DFT results

AM05 gives Pb8Te3SeH8 in C2/m a N(E) within ~0.4 eV of E_F of 0.168 states/eV per atom.
MS0 gives NbWHf2Te8 in Pmm2 a N(E) within ~0.4 eV of E_F of 0.462 states/eV per atom.
HSEsol predicts that Zr3VC2P2 in P-3m1 has a N(E) within ~0.4 eV of E_F of 0.310 states/eV per atom.
GGA-PBEsol predicts that WCr₂PtC in P4/mmm (under biaxial strain of +0.5% in the (001) plane) has a N(E) within ~0.4 eV of E_F of 0.919 states/eV per atom, a maximum site-projected spin moment of 0.754 Bohr magnetons, an energy relative to the unstrained structure of 1.194 meV per atom and a ⟨σ_∥⟩ (tension positive) of 3.051 GPa.
r²SCAN predicts that TiW₂Mo₄Al in R3m has a N(E) within ~0.4 eV of E_F of 0.799 states/eV per atom.
GGA-PBEsol predicts that Ta₂WN₃ in P3 (under biaxial strain of -4.5% in the (0001) plane) has a N(E) within ~0.4 eV of E_F of 0.387 states/eV per atom, an energy relative to the unstrained structure of 94.20 meV per atom and a ⟨σ_∥⟩ (tension positive) of -30.78 GPa.
LDA predicts that Zr₄Ir₇Ge₆ in Im3̄m (at the lattice parameters of Zr₄Co₇Ge₆) has a N(E) within ~0.4 eV of E_F of 0.243 states/eV per atom.
optB88-vdW gives VMo₂PtTe₈ in P2/m a N(E) within ~0.4 eV of E_F of 0.727 states/eV per atom, a spin polarization around the Fermi energy of 19.74 % and a maximum site-projected spin moment of 1.699 Bohr magnetons.
BEEF-vdW predicts that NbSn₄S₆Se₄ in P3m1 has a N(E) within ~0.4 eV of E_F of 0.223 states/eV per atom.
HSE predicts that Ti₇Ni₆ in R3̄m (under biaxial strain of -0.75% in the (0001) plane) has a N(E) within ~0.4 eV of E_F of 0.823 states/eV per atom, an energy relative to the unstrained structure of 1.473 meV per atom and a ⟨σ_∥⟩ (tension positive) of -2.407 GPa.
LDA predicts that Mo₂V₂STe₇ in P3m1 has a N(E) within ~0.4 eV of E_F of 0.467 states/eV per atom, a spin polarization around the Fermi energy of -10.60 % and a maximum site-projected spin moment of 0.947 Bohr magnetons.
GGA-PBEsol predicts that Mg₃HfIr₈ in P3m1 (at the lattice parameters of Mg₃HfCo₈) has a N(E) within ~0.4 eV of E_F of 0.443 states/eV per atom.
r²SCAN predicts that ZrMoSi in Pnma (under biaxial strain of +2% in the (100) plane) has a N(E) within ~0.4 eV of E_F of 0.451 states/eV per atom, an energy relative to the unstrained structure of 12.52 meV per atom and a ⟨σ_∥⟩ (tension positive) of 5.939 GPa.
GGA-PBEsol predicts that TaZr₂SiGe in Pmc2₁ has a N(E) within ~0.4 eV of E_F of 0.482 states/eV per atom.
LDA predicts that YSn₃ in P4/mmm (at the lattice parameters of NpSn₃) has a N(E) within ~0.4 eV of E_F of 0.469 states/eV per atom.
AM05 predicts that Nb3Mo2WC2N4 in Cm has a N(E) within ~0.4 eV of E_F of 0.304 states/eV per atom.
BEEF-vdW gives LaPdZn in Pnma (+1% [001] uniaxial strain) a N(E) within ~0.4 eV of E_F of 0.679 states/eV per atom.
r²SCAN predicts that SrCuNiP₂ in C2 has a N(E) within ~0.4 eV of E_F of 0.330 states/eV per atom and a ΔE relative to the I4̄m2 configuration of -7.784 meV per atom.
r²SCAN+rVV10 gives SnZr3S4Se4 in P3m1 a N(E) within ~0.4 eV of E_F of 0.139 states/eV per atom.
GGA-PBEsol predicts that Nb₄VC₃ in P6₃/mmc (at the lattice parameters of Nb₄AlC₃) has a N(E) within ~0.4 eV of E_F of 0.573 states/eV per atom, a spin polarization around the Fermi energy of 6.51 % and a maximum site-projected spin moment of 1.644 Bohr magnetons.
r²SCAN+D3(BJ) gives C₆H₁₄AgN₄O₁₂ in P1̄ (under biaxial strain of +1% in the (001) plane) (remark: doubtful: the average over energy may be far from the value at the Fermi level itself, and can even change the other way) a N(E) within ~0.4 eV of E_F of 0.085 states/eV per atom.
r²SCAN predicts that HfZr₃SiC₂ in Cmcm has a N(E) within ~0.4 eV of E_F of 0.430 states/eV per atom.
HSE gives Ba₃Bi₂O₇ in I4/mmm a N(E) within ~0.4 eV of E_F of 0.107 states/eV per atom.
r²SCAN+SOC predicts that HfIrSb in P4̄2m has a N(E) within ~0.4 eV of E_F of 0.241 states/eV per atom.